DFT results

HSE06 predicts that Ba substituting for La in Ca2LaAl9 (space group R-3m) (1 in 4) has an energy of substitution of 1.1 eV.

rMS-RPBEl predicts that substitutional Cu on the Ag site in stannite-type AZTS (on 1 of 8 sublattice sites) (remark: doubtful: it includes the strain energy of another functional's geometry) has an energy of substitution of -0.1 eV.

PBEsol gives Te substituting for Se (site 1 of 3) in a sheet of Hf2SSe3 (1 in 18) an energy of substitution of 0.8 eV.

r2SCAN gives substitutional Ti on the Rh site in B2 rhodium aluminide (space group Pm-3m) (on 1 of 16 sublattice sites) an energy of substitution of 2.3 eV.

HSE06 predicts that substitutional Ga on the Si site (site 2 of 2) in tetragonal MoSi7C8 (space group I-4m2) (on 1 of 14 sublattice sites) has an energy of substitution of 1.3 eV.

r2SCAN gives Ni substituting for Pd in B2 MnPd (space group Pm-3m) (1 in 16) an energy of substitution of 0.9 eV.

HSE06 gives S substituting for P (site 1 of 4) in Al8P5Sb3 (space group Amm2) (1 in 20) (remark: doubtful) an energy of substitution of 0.5 eV.

PET-OMAD-S (machine-learned potential) predicts that substitutional Cu on the Pt site in Cr3Si-type Mo3Pt (on 1 of 8 sublattice sites) has an energy of substitution of 1.0 eV.

AM05 gives Ti substituting for Hf in cotunnite HfO2 (space group Pnma) (1 in 16) (remark: doubtful: it includes the strain energy of another functional's geometry) an energy of substitution of 1.9 eV.

r2SCAN+rVV10 gives substitutional P on the Se site (site 2 of 2) in trigonal Pb6SSe2Te3 (space group P3m1) (on 1 of 8 sublattice sites) (remark: doubtful) an energy of substitution of 1.8 eV.

PBEsol gives substitutional Hf on the Sn site in chalcopyrite zinc tin diphosphide (space group I-42d) (on 1 of 8 sublattice sites) an energy of substitution of -0.6 eV.

TM gives substitutional Sn on the Al site in orthorhombic NiZnAl4 (space group Fddd) (on 1 of 16 sublattice sites) (remark: doubtful: it includes the strain energy of another functional's geometry) an energy of substitution of 0.1 eV.